First-principles data

α-FeSi2 contact on Si(110), with H segregated at the interface
functional: r2SCAN with HSE06 band edges
remark: this method failed its lab check
φ_Bn: 0.44 eV
φ_Bp: 0.68 eV

rhombohedral Ga2O3(0001) covered by δ-TaNi3(001)
functional: r2SCAN+rVV10
remark: this method failed a lab check: work of separation
work per unit area to separate the interface into two free surfaces: 1.95 J/m2

P42/mnm MgF2(100) on Cmcm InI(010)
functional: r2SCAN+rVV10 with HSE06 band edges
barrier height for holes going from MgF2 to InI: -7.43 eV
barrier height for electrons going from InI to MgF2: 0.78 eV

monoclinic Lu2WO6(001) with a cubic Nb3Ge(110) overlayer
functional: r2SCAN+rVV10 with HSE06 band edges
remark: this method failed a lab check: a barrier's change between two metals on one substrate
φ_Bn: 0.65 eV
φ_Bp: 4.09 eV

β-(Al0.375Ga0.625)2O3/β-Ga2O3 interface, strained to β-Al0.25Ga1.75O3 (−201)
functional: a dielectric-dependent hybrid + spin-orbit coupling
remark: this method failed a lab check: barrier for holes
barrier height for holes going from β-(Al0.375Ga0.625)2O3 to β-Ga2O3: -0.113 eV

orthorhombic LaBO3(011) covered by cubic RbAu(110)
functional: r2SCAN+rVV10
work per unit area to separate the interface into two free surfaces: 0.91 J/m2
minimum atom–atom distance between film and substrate: 2.83 Å
interface dipole Δ: 0.45 eV

cubic InAs(100) with a monoclinic Co2Al9(001) overlayer
functional: r2SCAN+rVV10 with HSE06 band edges
remark: this method failed a lab check: a barrier's change between two metals on one substrate
φ_Bn: 0.03 eV
φ_Bp: 0.26 eV

InAlSb (18.75% In)/In0.5625Al0.125Ga0.3125As interface, strained to GaSb (110)
functional: HSE06 + spin-orbit coupling
barrier height for electrons going from In0.1875Al0.8125Sb to In0.5625Al0.125Ga0.3125As: -1.308 eV
barrier height for holes going from In0.1875Al0.8125Sb to In0.5625Al0.125Ga0.3125As: 0.319 eV
calculated energy gap of In0.1875Al0.8125Sb: 1.187 eV
calculated energy gap of In0.5625Al0.125Ga0.3125As: 0.198 eV

AlAsP (6.25% P)/AlGaAs (62.5% Al) interface, strained to Al0.9375Ga0.0625As (001)
functional: HSE06 + spin-orbit coupling
barrier height for electrons going from AlAs0.9375P0.0625 to Al0.625Ga0.375As: 0.237 eV
barrier height for holes going from AlAs0.9375P0.0625 to Al0.625Ga0.375As: -0.245 eV
calculated energy gap of AlAs0.9375P0.0625: 1.969 eV
calculated energy gap of Al0.625Ga0.375As: 1.961 eV

β-Al0.5In0.25Ga1.25O3/β-(Al0.25Ga0.75)2O3 interface, strained to β-Ga2O3 (−201)
functional: a dielectric-dependent hybrid + spin-orbit coupling
remark: this method failed a lab check: barrier for holes
barrier height for holes going from β-Al0.5In0.25Ga1.25O3 to β-(Al0.25Ga0.75)2O3: 0.164 eV

CaSi on GaN(000-1)
functional: r2SCAN with HSE06 band edges
remark: this method failed its lab check
φ_Bn: 1.28 eV
φ_Bp: 1.87 eV

ErPt3 on Ga2AsP(110)
functional: r2SCAN with HSE06 band edges
remark: this method failed its lab check; 4f levels left out
φ_Bn: 1.35 eV
φ_Bp: 0.46 eV

orthorhombic Mo2C(111) covered by orthorhombic NiSi(011)
functional: r2SCAN+rVV10
work per unit area to separate the interface into two free surfaces: 3.98 J/m2
minimum atom–atom distance between film and substrate: 2.02 Å
contact potential difference Φ(NiSi) − Φ(Mo2C): 0.66 eV

Fm-3m Pd(111) on R-3m KNdS2(0001)
functional: r2SCAN+rVV10
minimum atom–atom distance between film and substrate: 3.21 Å
interface dipole Δ: 2.86 eV

Sn contact on AlGaSb2(110)
functional: r2SCAN with HSE06 band edges
remark: this method failed a lab check: a barrier's change between two contacts on one III–V crystal; this method failed a lab check: a barrier's change between two nitrides or other such compounds on Si or Ge
φ_Bn: 0.46 eV
φ_Bp: 0.39 eV

carbon replacing silicon at the interface between NiSi(212) and Si(001), 1.69×10¹⁴ per cm²
functional: r²SCAN
remark: another sort of site lies lower; an idealized interface; this method failed its lab check
change in the conduction-band Schottky barrier with dopant segregation (doped − undoped): -0.01 eV

Pt(111)/rhombohedral trifluoride-type AlF3(01−12) interface
functional: r2SCAN+rVV10
remark: this method failed a lab check: a work of adhesion's change between two substrates
reversible work per unit area to separate the interface into two free surfaces: 0.35 J/m2
W_ad (capped at 2γ_metal): 0.35 J/m2
Young contact angle θ_Y: 147 °

Ti2In5 on GaN(10-10)
functional: r²SCAN
specific interface energy γ_i: 0.53 J/m2

Al3Sc(111)/zircon-type HfSiO4(101) interface
functional: r2SCAN+rVV10 with HSE06 band edges
φ_Bn: 3.00 eV

InGaP (31.25% In)/AlGaAs (56.25% Al) interface, strained to GaAs (001)
functional: HSE06 + spin-orbit coupling
barrier height for electrons going from In0.3125Ga0.6875P to Al0.5625Ga0.4375As: 0.092 eV
barrier height for holes going from In0.3125Ga0.6875P to Al0.5625Ga0.4375As: -0.096 eV
calculated energy gap of In0.3125Ga0.6875P: 1.960 eV
calculated energy gap of Al0.5625Ga0.4375As: 1.956 eV

interface between amorphous Ti0.8Ga0.2O1.9 and GaN
functional: r2SCAN with hybrid band edges
remark: a learned potential made the glass
barrier height for holes going from GaN to Ti0.8Ga0.2O1.9: 1.031 eV

Zr2Si contact on c-BN(110)
functional: r2SCAN with HSE06 band edges
remark: this method failed its lab check
φ_Bn: 3.50 eV
φ_Bp: 2.29 eV

I-42d AgAlSe2(101) on I-42d CuInSe2(101), fit 4
functional: r2SCAN+rVV10 with HSE06 band edges
remark: this method missed its lab check
barrier height for holes going from AgAlSe2 to CuInSe2: -0.66 eV
barrier height for electrons going from CuInSe2 to AgAlSe2: 0.91 eV

orthorhombic CaAg(010) covered by orthorhombic Nb3B4(001)
functional: r2SCAN+rVV10
work per unit area to separate the interface into two free surfaces: 2.04 J/m2
minimum atom–atom distance between film and substrate: 2.84 Å
contact potential difference Φ(Nb3B4) − Φ(CaAg): 1.36 eV